DFT results

YAsS [Pnma, orthorhombic] was studied in r2SCAN meta-GGA, where its density equals 5.21 g/cm³, its energy above competing phases equals -57 meV/atom, its cohesive energy equals 5.11 eV/atom and its states at Fermi level equals 0.01 per eV per atom.